DFT results

RPBE//rev-vdW-DF2 predicts that BCl3* dissociation to BCl2* + Cl* at the (111) surface of rhodium (remark: not checked against measurements) has a reaction energy (each species adsorbed separately) of -0.73 eV. rev-vdW-DF2 predicts that SiF(CH3)2* dissociation to Si(CH3)2* + F* at the (110) surface of molybdenum (remark: not checked against measurements) has a reaction energy (each species adsorbed separately) of 0.08 eV.